crystal	case	theory	remark	ground-state partial charge on O from Bader analysis [e]	QTAIM charge of O in the presence of the core hole, including the hole's charge [e]
α-cristobalite SiO₂(101) surface with 4.9 single silanol groups per nm²	surface O atom (bonded to H and Si, and to Al of the adsorbate; donating an H bond to O; 0.1 Å below the adsorbate-free surface's top heavy atom) beside the adsorbed product of the step Al-O-H* + Hf(NMe2)4 → Al-O-Hf(NMe2)3* + HNMe2 (earlier: AlMe3 monomer binds at O-H and loses Me as CH4, then H2O replaces the grafted group's Me with OH, releasing CH4 (twice)), surface coverage 0.61 nm⁻²	r2SCAN on r2SCAN+rVV10 geometries	the product may have lower forms	-1.54	-0.94